First-principles data

PBEsol run on ordered Ta₀.₃₇₅Nb₀.₆₂₅N [P3m1, No. 156], -1.5% biaxial strain in the (0001) plane finished: cell volume per atom = 10.4 Å^3/atom